Computed values

InGa2P3 [Imm2, no. 44], 4 GPa by GGA-PBEsol -> volume 21 Å³ per atom
Si4GeCSn2 [Cm], +1.5% biaxial strain in the (001) plane, other dimensions held by MACE-MPA-0 (machine-learned potential) -> energy relative to the unstrained structure 4.794 meV atom⁻¹, average of the two in-plane principal stresses (tension taken as positive) 2.304 GPa
Ti3MoSi3Ge [Pm, no. 6] by PET-MAD-S 1.6 (machine-learned potential) -> ΔHf -0.4 eV/atom
LiNa2CuSe2 [P-6m2, no. 187], +1% biaxial strain parallel to (0001) by SevenNet-l3i5 (machine-learned potential) -> energy relative to the unstrained structure 1.409 meV atom⁻¹, average of the two in-plane principal stresses (tension taken as positive) 1.083 GPa
Sc2BiAlO6 [R3, no. 146] by PET-OMat-S+D3(BJ) (machine-learned potential) -> volume 12 Å³ per atom
CaGa2P2 [P63/mmc], +2.4% biaxial strain in the (0001) plane, other dimensions held by GGA-PBE -> average nearest-neighbor distance 2.588 Å, distance from calcium to the closest atom in its first coordination shell 2.971 Å, first-shell Ca bond distance (max.) 2.971 Å
CuInTe2, sheet by HSEsol -> EA 3.8 eV
ScIn2GaN4 [Cm, no. 8], -0.5% biaxial strain parallel to (001) by GGA-PBEsol -> volume 14 Å³ per atom